1. corundum-type In2O3, substitutional Rh impurity at the In site, 1/12 substitution: M05-2X (remark: doubtful) theoretical largest gap near EF 5.828 eV; vs experiment: undoped In2O3 (corundum (α), R-3c): optical gap = 3.7 eV